Computed values

non-crystalline InGaZnO4, O atom (bonded to 3 In and 1 Zn; 2.69 Å from the defect) at an O vacancy holding one H (charge +1; as H on metal; the missing O was bonded to 2 In and 1 Zn; nearest metals In at 2.1 Å, In at 2.1 Å, Zn at 2.3 Å, Ga at 2.9 Å and Zn at 3.1 Å)
functional: r2SCAN meta-GGA
remark: not checked against measurements; a learned potential made the glass; the structure isn't a minimum in HSE06; without the cell's charged background, about 0.2 eV higher per unit of positive charge; with the core hole its sign may differ
initial-state O 1s core-level binding energy shift relative to the O average in the defect-free film: -0.02 eV
initial-state contribution to the O 1s binding energy shift, referenced to the same atom with no defect present: 0.01 eV

amorphous In-Ga-Zn-O (In:Ga:Zn = 1:3:2), O atom (bonded to 1 Ga and 3 Zn; to 1 Ga and 2 Zn without the defect; 3.19 Å from the defect) at interstitial H (charge -1; as H on metal; nearest metals Ga at 1.6 Å, Ga at 2.4 Å, Zn at 2.4 Å, Ga at 2.8 Å and Zn at 2.9 Å)
functional: r2SCAN meta-GGA
remark: such values missed their lab check; a learned potential made the glass; usually not the lowest form at this charge; includes a lasting rearrangement of the glass
¹⁷O quadrupolar coupling constant C_Q: 3.38 MHz
electric-field-gradient (EFG) asymmetry η: 0.67

SiICH3 adsorbate on the Si termination of TiSi(210) (axis convention b < c < a)
functional: RPBE//rev-vdW-DF2
remark: the same calculation in rev-vdW-DF2 missed its lab check; some starts fell apart, so it may be short-lived
formation energy relative to CH4(g), SiH4(g), HI(g) and H2(g): -0.60 eV

borophosphosilicate glass with three B and two P to 14 Si (modelled as Si28B6P4O75), reaction B-O + HCl → B-Cl + H-O of one molecule with one B-O bond, mean over 3 typical bonds
functional: r2SCAN on r2SCAN+rVV10 geometries
remark: barely checked against measurements; the glass is a bond-switching model; probably about 0.2 eV too low, to judge by coupled cluster on molecules; at some sites the attacked bond doesn't fully break
TS energy (relative to the isolated molecule and bare glass): 1.62 eV
transition-state energy above the molecule's lowest state beside the bond: 1.51 eV

substitutional Sn on the Ga site plus added H near the a-SiO2/a-InGaZnO4 heterointerface (interface model 2), 2.5 Å into the amorphous InGaZnO4 from interface 1
functional: HISS
remark: one site in one model; includes a wider rearrangement of the stack; not checked against measurements
detachment energy of hydrogen as a free atom when the Fermi level lies at the valence band edge of amorphous InGaZnO4: 5.44 eV
E_bind of H (isolated-atom reference, positive = stable against loss of the atom), EF at mid-gap of amorphous InGaZnO4: 3.66 eV
H binding energy with EF at the conduction band edge of a-InGaZnO4 (free-atom reference, positive = bound): 1.88 eV

S in place of one Cu atom 3.6 Å below the Cu(100) surface
functional: rev-vdW-DF2
h_S above the clean-surface top atomic plane: -3.67 angstrom
shift of S from its lattice site: 0.11 angstrom
S–Cu nearest-neighbour distance: 2.49 angstrom
Bader charge of the sulfur atom: -0.62 e
max. host atom displacement: 0.08 angstrom

gaseous MoCpBr, name: bromo(cyclopentadienyl)molybdenum
functional: ωB97M-V//ωB97X-D3(BJ)
change in cation energy upon geometry optimization from the neutral structure: -0.23 eV
E(anion//anion) − E(anion//neutral): -0.03 eV

monoclinic HfO2, N_O, on the 4e site with 3 Hf + 1 O neighbours at a mean 2.19 Å
functional: r2SCAN with HSE06 band edges
remark: a charge may not be stable; an unsure finite-size correction; the carriers may be the host's own; the host's gap may be too narrow; this method missed its lab check
transition level ε(5+/4+) measured from the VBM: 0.18 eV
transition level ε(5+/4+) measured down from the CBM: 5.50 eV

GaAs, Va_As, in its lowest form at each charge
functional: HSE06 hybrid DFT
thermodynamic transition level ε(+1/-1) relative to the valence band maximum at a hydrostatic volumetric strain of -1.5%: 0.739 eV
thermodynamic transition level ε(+1/-1) relative to the valence band maximum at a hydrostatic volumetric strain of +1.5%: 0.866 eV
Ev-referenced +1/-1 charge-state transition energy at -2% biaxial strain in the (001) plane, most favourable orientation: 0.488 eV
Ev-referenced +1/-1 charge-state transition energy at +2% biaxial strain in the (001) plane, most favourable orientation: 0.706 eV
(+1/-1) charge transition level above the VBM at -1% strain under uniaxial stress along [110], most favorable defect orientation: 0.716 eV
(+1/-1) charge transition level above the VBM at +1% strain under uniaxial stress along [110], most favorable defect orientation: 0.787 eV

the reaction SiH3Cl* → SiH3* + Cl* on Si-terminated ZrSi2(021) (axes c < a < b)
functional: r2SCAN+rVV10//rev-vdW-DF2
remark: not checked against measurements
reaction energy relative to isolated adsorbed species, without coadsorbate interactions: -1.72 eV

amorphous In-Ga-Zn oxide (In:Ga:Zn = 3:1:1), O atom (neighbours Ga at 1.84 Å (which has 4 O), In at 2.08 Å (5 O), In at 2.16 Å (6 O)), defect-free, quenched sample 4, 1 eV broadening, energy scale calibrated to ZnO's measured peak
functional: r2SCAN with half a core hole
remark: such values missed their lab check; a learned potential made the glass
O K-edge absorption onset at a cross section of 0.25 Mb: 531.54 eV
center of mass of the O K-edge XAS spectrum between 528 and 548 eV: 538.63 eV
O K-edge XAS peak position (1st of 3 peaks): 534.2 eV
O K-edge XAS peak position (peak 2 of 3): 538.8 eV
O K-edge photoabsorption peak location (no. 3 of 3): 541.4 eV

the gas-phase reaction SbBr3 + H2O → SbBr2(OH) + HBr
functional: PBE0-D3(BJ)
magnitude of the imaginary vibrational frequency at the first-order saddle point: 456 1/cm
dTS(O-H), breaking bond: 1.333 angstrom
dTS(Sb-Br), breaking bond: 3.237 angstrom
r‡(Br···H), forming: 1.595 angstrom
r‡(Sb···O), forming: 2.033 angstrom

gas-phase reaction InHMe2 → InHMe + Me
functional: CCSD(T)//PBE0-D3(BJ)
remark: not checked against measurements
BDE at 298 K: 267.1 kJ/mol

W (space group Im-3m), in shear on (110) along [001], other stresses relaxed
functional: GGA-PBEsol
shear stress based on instantaneous area at a shear strain γ of 21%: 25.2 GPa
shear stress based on instantaneous area at a shear strain γ of 24.5%: 27.6 GPa
shear stress based on instantaneous area at a shear strain γ of 28%: 28.9 GPa
shear stress based on instantaneous area at a shear strain γ of 31.5%: 29.5 GPa
shear stress based on instantaneous area at a shear strain γ of 35%: 28.9 GPa
shear stress based on instantaneous area at a shear strain γ of 38.5%: 26.6 GPa

clean (110)-oriented NiAl surface, surface Al atom (bonded to 6 Ni and 4 Al, and to O of the adsorbate; 0.1 Å above the adsorbate-free surface's top heavy atom) beside intact adsorbed NO, coverage 1.08 per nm²
functional: r2SCAN on r2SCAN+rVV10 geometries
Al Bader charge (ground state): 1.88 e
Q_Bader of Al (final state, incl. core-hole charge): 0.70 e

the gas-phase dissociative ionization e⁻ + RhH(CO) → RhH⁺ + CO + 2 e⁻
functional: CCSD(T)//ωB97X-D3(BJ)
remark: not checked against measurements; a large triples correction
thermochemical threshold Eth(0 K): 10.52 eV

gaseous In(SH)3, name: tris(sulfanyl)indium
functional: ωB97M-V//ωB97X-D3(BJ)
S 3p character of the excess-electron orbital in the relaxed anion: 33 %
In 5s character of the excess-electron orbital in the relaxed anion: 31 %
In 5p character of the excess-electron orbital in the relaxed anion: 26 %
proportion of the added electron's orbital lying outside the occupied shells of the free atoms at the optimized anion geometry: 7 %
r_rms (added-electron orbital, anion at its optimized geometry): 2.3 angstrom

Si-O scission by HF2⁻(aq) in Si(OH)3-OTi(OH)3 (Ti silicate cluster), 3 further explicit waters, etchant at 1 mol/L, associative path
functional: ωB97M-V/C-PCM//B3LYP-D4
remark: this method missed its lab check; includes the metal's uptake of water; the metal may hold too few waters; forms with a further bridge, which can be much lower, were left out
Gibbs energy change ΔG for forming the prereaction complex from the separated reactants at 25 °C: -7.2 kJ/mol
ΔG_TS1 referenced to the separate reactants (Si–F bond making and H transfer, T = 25 °C): 42.5 kJ/mol
ΔG of the adduct intermediate with respect to the separate reactants at 25 °C: 13.7 kJ/mol
relative free energy of TS2 at 25 °C (Si-O cleavage, separated reactants taken as zero): 37.6 kJ/mol
Gibbs free energy of the product complex relative to the separated reactants at 25 °C: 4.8 kJ/mol

CsAgCl3 (space group I4/mmm), r2SCAN structure
functional: PBEsol + Boltzmann transport with a constant relaxation time
remark: the same calculation in r2SCAN missed its lab check on Hall coefficients for a constant mean free path; without dispersion, so weakly bound layers or chains may lie too far apart; the mean Hall coefficient's sign depends on the scattering that is assumed; so anisotropic that a polycrystal's value can lie far from the mean
ordinary Hall coefficient for B ∥ a and ωcτ ≪ 1 at 295 K (RH < 0 for electrons): 27.5 ×10⁻¹⁰ m³/C
ordinary Hall coefficient R0 in the low-field limit (T = 295 K, H ∥ c, negative for electrons): -28.5 ×10⁻¹⁰ m³/C
directionally averaged low-field Hall coefficient R0 at T = 295 K: 8.85 ×10⁻¹⁰ m³/C

amorphous Si3N4 with surface densities of 4.3 NH2 and 4.3 NH per nm², reaction N-H* + Ti(NMe2)4 → N-Ti(NMe2)3* + HNMe2 (Ti(NMe2)4 = tetrakis(dimethylamido)titanium) at a full inhibitor layer of acetylacetone (enol) (bound by Hacac + NH2* → C5H7O2* + NH3; 3.4 per nm²), 1.16 nm² cell
functional: optB88-vdW//r2SCAN+rVV10
remark: not checked against measurements; from a constrained structure, not a true saddle; its edge-sharing tetrahedra may be unusually reactive; one patch of a glass that a learned potential made; the slab has a lower form
transition-state energy relative to the separated reactants: 6.28 eV
ΔE‡ (from the adsorbed state): 7.26 eV
inhibitor-induced shift in transition-state energy (inhibited minus uninhibited surface, each at its best site): 6.87 eV

Si2N2O (space group Cmc21), (H_i + P_Si) complex, charge +1, spin 1/2, about C1 symmetry, nucleus: N with 3 Si at 1.72 to 1.73 Å, 2.52 Å from the atom with the most spin
functional: HSE06 hybrid DFT
remark: this charge is never the stable one
¹⁴N isotropic hyperfine coupling constant: 5.95 MHz
b(¹⁴N) in A∥ = a + 2b: 2.03 MHz
¹⁴N NQCC: -2.21 MHz
EFG asymmetry (Vxx − Vyy)/Vzz: 0.07
N↑ − N↓ in the atom's Voronoi cell: 0.032 electrons
atomic s spin population ρs (PAW sphere): 0.002 electrons

reaction Ti(CH3NCH2)(N(CH3)2)Cl2* → Ti(N(CH3)2)Cl2* + CH3NCH2* on N/Ti-terminated TiN(100)
functional: r2SCAN+rVV10//rev-vdW-DF2
remark: the same calculation in rev-vdW-DF2 missed its lab check; the top lies below the separated reactants or products
ETS − EIS, with the adsorbed reactant as initial state: 1.26 eV

aqueous Si(OH)F2-OSiH3 + H2PO4⁻ reaction (Si–O cleavage, SiO2 cluster model), 3 further explicit waters, etchant at 1 mol/L, associative path
functional: ωB97M-V/C-PCM//B3LYP-D4
remark: this method missed its lab check
Gibbs energy change ΔG for forming the prereaction complex from the separated reactants at 25 °C: -2.8 kJ/mol
free energy of the Si–O bond-forming transition state TS1 relative to the isolated reactants at 25 °C: 3.3 kJ/mol
ΔG of the adduct intermediate with respect to the separate reactants at 25 °C: -5.0 kJ/mol
free energy of the second transition state (Si–O bond breaking and hydrogen transfer) with respect to the isolated reactants at 25 °C: 30.2 kJ/mol
Gibbs free energy of the product complex relative to the separated reactants at 25 °C: 9.5 kJ/mol

gaseous Sn(SiCl3)Cl3, name: trichloro(trichlorosilyl)tin
functional: ωB97X-D3(BJ)
internuclear separation R(Sn–Si): 2.525 angstrom
centre-to-ligand Sn–Cl distance: 2.295 angstrom
angle subtended at Sn by two Cl atoms: 107 degrees
angle Cl-Sn-Si: 112 degrees